Simulation summary

| compound | symmetry | functional | remark | E_form [eV per atom] | experiment |
|---|---|---|---|---|---|
| GaOSr3 | Pm-3m | OFR2 | - | -1.28 | - |
| ordered Cs0.75Rb0.25Br | Cmmm | LDA | doubtful: it includes the strain energy of another functional's geometry | -2.08 | - |
| RbScSe2 | P-3m1 | RPA@r2SCAN | - | -1.82 | - |
| Al2BiSbTi8 | P-1 | r²SCAN | - | -0.31 | - |
| Ca2Cl2MnO2 | I4/mmm | LDA | doubtful: it includes the strain energy of another functional's geometry | -2.57 | - |
| AgGa2LaZn | I-4m2 | LAK | doubtful: it includes the strain energy of another functional's geometry | -0.47 | - |
| MgCdZn2S4 | Cm | GGA-PBEsol | - | -0.92 | - |
| β-cristobalite O2Si | I-42d | PBEsol+D3 | doubtful: it relaxed to a cell whose proportions differ from the given one's by over 8% | -2.75 | O2Si (alpha quartz, P3121): formation enthalpy -910.94 kJ/mol, or -3.1471 eV/atom |
| Cs4Cu3Ag | Pmm2 | AM05 | - | 0.34 | - |
| AgCuZr2 | P4/mmm | r²SCAN | - | -0.03 | - |
| Al5Co2Cu | Pm | optB88-vdW | doubtful: it includes the strain energy of another functional's geometry | -0.27 | - |
| BeCaHP | P3m1 | GGA-PBEsol | - | -0.83 | - |